DFT results

| crystal | space group | case | theory | E_ads of COOH (HSE06) [eV] | E_ads of HCOO (HSE06) [eV] | HSE06-calculated ΔΔE_ads(COOH − HCOO) [eV] |
|---|---|---|---|---|---|---|
| Al1 Be1 Ni2 | Fm-3m | (110) surface plane | the study of adsorption in HSE06 (starting from r2SCAN's structures) | -1.39 | -1.84 | 0.45 |